DFT results

ε-gallium monotelluride [P-6m2, hexagonal] by r2SCAN (remark: doubtful: it includes the strain energy of another functional's geometry) → E_f -0.4 eV per atom; vs experimental value: GaTe (C2/m): formation enthalpy -78 kJ/mol (298 K, calorimetry)